{"compound": "α-cristobalite SiO2(101) with a single-silanol density of 4.9 nm⁻²", "system": "band of the symmetric N-C stretch of CH3 bonded to N (3 modes per cell) at the reacting site after the step La-O-H* + Hf(NMe2)4 → La-O-Hf(NMe2)3* + HNMe2 (earlier: LaCp3 binds at O-H and loses Cp as CpH, then H2O replaces the grafted group's Cp with OH, releasing CpH (twice)), supercell cross-section 1.6 nm²", "method": "PBEsol", "remark": "not checked against measurements; another conformer than in r2SCAN+rVV10; other bonds also changed, which the equation doesn't show; the product may have lower forms; rough, from few k-points", "integrated IR absorption intensity per cell, summed over both in-plane polarisations [km/mol]": 410}
{"compound": "amorphous Si3N4 with 4.3 NH2 and 4.3 NH per nm²", "system": "band of the Si-N stretch of NH2 bonded to Si (2 modes per cell) at the reacting site after the step N-H* + Hf(NMe2)4 → N-Hf(NMe2)3* + HNMe2, 1.2 nm² cell", "method": "PBEsol", "remark": "not checked against measurements; one small patch, and a learned potential made the glass; the product may have lower forms", "IR band intensity per simulation cell (electric field along the surface normal) [km/mol]": 25}
{"compound": "pristine Si(001)(2×1)", "system": "band of the bend of SiH bonded to three Si (2 modes per cell) at the reacting site after the step SiH3Cl(g) → SiH2Cl* + H* (at neighbouring atoms of two dimers in one row (bare Si and bare Ge)), supercell cross-section 2.4 nm²", "method": "r2SCAN+rVV10", "remark": "not checked against measurements; the product may have lower forms", "IR band intensity per simulation cell (electric field along the surface normal) [km/mol]": 0.1}
{"compound": "amorphous InGaZnO4 slab bearing 6.9 OH per square nanometer of surface", "system": "band of the antisymmetric N-C stretch of CH2 bonded to C and N (mixed with the rock of CH3 bonded to C; one mode per cell) at the reacting site before the step O-SiH2(NEt2)* + H2O → O-SiH2(OH)* + HNEt2 (earlier: SiH2(NEt2)2 binds at O-H and loses NEt2 as HNEt2), supercell cross-section 1.2 nm²", "method": "r2SCAN+rVV10", "remark": "not checked against measurements; one small patch, and a learned potential made the glass", "IR band intensity per simulation cell (electric field along the surface normal) [km/mol]": 15}